Simulation summary

The (10-10) surface of Pt2PdSn6 (P-3m1) (11.8 Å film) was studied in HSE06 (remark: doubtful: it includes the strain energy of another functional's geometry), where its γ$_{surf}$ equals 0.8 J/m2.

Within HSE06, the (110) surface of Ta5Mo3 (P4/mmm) (6.8 Å film) (remark: doubtful: it includes the strain energy of another functional's geometry) is found to have a γ$_{surf}$ of 2.9 J/m2.

Within TM, the (110) surface plane of Ti$_{3}$Fe$_{2}$Pd (P4/mmm) (10.1 Å thick film) (remark: doubtful: it includes the strain energy of another functional's geometry) is found to have a γ$_{surf}$ of 2.6 J/m2.

The (10-10) surface of Ir5Co (P-62m) (4.0 Å film) was studied in PBEsol+SOC (remark: not the ground state), where its γ$_{surf}$ equals 3.2 J/m2.